{"compound": "an O vacancy with added 2 H near the interface of amorphous HfO2 on amorphous SiO2", "system": "2.0 Å into the amorphous HfO2 from interface 1", "method": "HISS", "remark": "one site in one model; a nearby site is lower; a lower state of another sort isn't counted; not checked against measurements", "binding energy (positive if bound) relative to 2 free H atoms (charge +1 before and after) [eV]": 4.09}
{"compound": "complex of one oxygen vacancy and 2 hydrogen atoms near the interface of Al2O3 on GaN(0001)", "system": "4.8 Å into amorphous Al2O3 from interface 1 (Ga face, (0001), of GaN)", "method": "DFT (r2SCAN)", "remark": "one site in one model; a lower state of another sort isn't counted; a lower structure may be missing; not checked against measurements", "binding energy (positive if bound) relative to 2 free H atoms (charge +2 before and after) [eV]": 6.00, "binding energy (positive if bound) relative to 2 free H atoms (Fermi level at mid-gap of GaN) [eV]": 6.00}
{"compound": "model 4 of a normal C-C bond with 2 extra H atoms near the SiO2/polar 4H-SiC interface", "system": "1.1 Å deep in 4H-SiC, interface 1, Si-face (0001) 4H-SiC/SiO2", "method": "HISS", "remark": "one site in one model; not checked against measurements", "binding energy (positive if bound) relative to 2 free H atoms (charge -1 before and after) [eV]": 4.58}
{"compound": "an O vacancy with added 2 H near the interface of orthorhombic Hf0.5Zr0.5O2(100) on amorphous SiO2", "system": "0.3 Å into the orthorhombic Hf0.5Zr0.5O2 from interface 1", "method": "hybrid DFT (HSE06)", "remark": "one site in one model; its depth differs with its charge; not checked against measurements", "binding energy (positive if bound) relative to 2 free H atoms (charge +2 before and after) [eV]": 4.92}
{"compound": "an O vacancy with added 2 H near the interface of amorphous Al2O3 on amorphous SiO2", "system": "5.2 Å into the amorphous Al2O3 from interface 1", "method": "DFT (r2SCAN)", "remark": "one site in one model; includes a wider rearrangement of the stack; the passivant doesn't stay bonded at the defect; not checked against measurements", "binding energy (positive if bound) relative to 2 free H atoms (charge +1 before and after) [eV]": 3.85}
{"compound": "a Si vacancy with added 2 H near the interface of Si2N2O on Si(001)", "system": "3.5 Å into the Si from interface 1", "method": "DFT (r2SCAN)", "remark": "one site in one model; a broken-symmetry spin state; an unsure charge correction; not checked against measurements", "binding energy (positive if bound) relative to 2 free H atoms (charge +1 before and after) [eV]": 7.65, "binding energy (positive if bound) relative to 2 free H atoms (Fermi level at the VBM of Si) [eV]": 7.53, "binding energy (positive if bound) relative to 2 free H atoms (Fermi level at mid-gap of Si) [eV]": 7.15}
{"compound": "V_O–2H complex near the interface of SiO2 on the polar GaN faces", "system": "0.7 Å into amorphous SiO2 from interface 1 (Ga face, (0001), of GaN)", "method": "hybrid DFT (HSE06)", "remark": "one site in one model; the passivant doesn't stay bonded at the defect; not checked against measurements", "binding energy (positive if bound) relative to 2 free H atoms (Fermi level at the VBM of GaN) [eV]": 7.13}
{"compound": "an S vacancy with added 2 H near the interface of amorphous HfO2 on monolayer MoS2", "system": "1.5 Å into the monolayer MoS2 from interface 1", "method": "HISS", "remark": "one site in one model; a nearby site is lower; a lower state of another sort isn't counted; a broken-symmetry spin state; its depth differs with its charge; not checked against measurements", "binding energy (positive if bound) relative to 2 free H atoms (charge -1 before and after) [eV]": 5.33}